Computed values

According to r²SCAN with spin–orbit coupling, negative charge carriers (e⁻) in Cd2ZnTe2Se (Cmc2_1) has a Seebeck coefficient at 600 K (doping 1e+18 per cm³) of -298 μV/K and a Seebeck coefficient at 600 K (doping 1e+19 per cm³) of -127 μV/K.